1. lithium cobalt oxide (Li5Co3O8) in #10: r2SCAN+U volume 8 Å³/atom